Simulation summary

Within r²SCAN on HSE06 geometries, Zr$_\text{Al}$–Zr$_\text{Al}$ in wurtzite aluminum nitride (P6$_{3}$mc, No. 186) (charge +1, spin 1/2, about Cs symmetry, nucleus: Al with 4 N at 1.85 to 1.90 Å, 3.25 Å from the atom with the most spin) (remark: the isotropic part lacks core polarization) is found to have an isotropic ²⁷Al HFCC of 10.4 MHz and a ²⁷Al anisotropic hyperfine constant b (A∥ = a + 2b) of 0.86 MHz.
Within DFT-r2SCAN, the (100) surface plane of hafnium disilicide (HfSi$_{2}$) (Cmcm, No. 63) (C49 structure, axes c < a < b, 16.5 Å slab relaxed in the 1×1 cell, cut through an atomic plane whose atoms are split between the two faces, 1 Hf + 1 Si per cell outermost on one face and 1 Hf + 3 Si per cell on the other, face with 1 Hf + 3 Si per cell outermost, Si atom 2.49 Å below the outermost atom) (remark: r2SCAN probably overstates the clean faces' magnetism) is found to have an atomic displacement along the outward surface normal from the bulk-truncated position of 0.23 Å, an in-plane displacement from the bulk position of 0.10 Å, a Bader effective charge Q of -0.44 e, a minimum Si-Si distance of 2.362 Å and an atomic magnetic moment of 0.00 Bohr magnetons.